Computed values

Task: estimate the hybrid DFT (HSE06) result for the P–vacancy pair in Ge (at the measured lattice, charge -2, spin 1/2, about Cs symmetry, nucleus: Ge with 4 Ge at 2.45 to 2.46 Å, 4.29 Å from the atom with the most spin, mean of 2 alike) (remark: probably depends on the cell's size; sensitive to the k-mesh; the isotropic part lacks core polarization).
Answer: ⁷³Ge A-tensor principal component with the smallest absolute value -3.56 MHz, intermediate-magnitude principal value of the ⁷³Ge hyperfine tensor -3.68 MHz and largest-magnitude principal value of the ⁷³Ge hyperfine tensor -7.29 MHz

Task: estimate the hybrid DFT (HSE06) result for Cr on the Ge site in tetragonal GeO2 (charge +1, spin 1/2, about D2h symmetry, nucleus: Ge with 6 O at 1.86 to 1.90 Å, 2.89 Å from the atom with the most spin, mean of 2 alike) (remark: the isotropic part lacks core polarization).
Answer: ⁷³Ge A-tensor principal component with the smallest absolute value -21.8 MHz, intermediate-magnitude principal value of the ⁷³Ge hyperfine tensor -21.9 MHz and largest-magnitude principal value of the ⁷³Ge hyperfine tensor -24.2 MHz

Q: What does hybrid DFT (HSE06) give for Pd on the Si site in zinc-blende SiGe (an ordered alloy, charge +1, spin 1/2, about C3v symmetry, nucleus: Ge with 4 Si at 2.40 to 2.41 Å, 7.96 Å from the atom with the most spin, mean of 3 alike) (remark: sensitive to the k-mesh; the isotropic part lacks core polarization)?
A: The ⁷³Ge A-tensor principal component with the smallest absolute value is -2.13 MHz, the intermediate-magnitude principal value of the ⁷³Ge hyperfine tensor is -2.24 MHz and the largest-magnitude principal value of the ⁷³Ge hyperfine tensor is -4.44 MHz.

Q: What does hybrid DFT (HSE06) give for a defect pair of a substitutional B impurity and a substitutional Ge impurity in cubic diamond (C) (charge 0, spin 1/2, about C3v symmetry, nucleus: Ge with 3 C at 1.78 Å and 1 B at 1.86 Å, part of the defect, 1.86 Å from the atom with the most spin) (remark: the isotropic part lacks core polarization)?
A: The ⁷³Ge A-tensor principal component with the smallest absolute value is -31.4 MHz, the intermediate-magnitude principal value of the ⁷³Ge hyperfine tensor is -31.4 MHz and the largest-magnitude principal value of the ⁷³Ge hyperfine tensor is -103 MHz.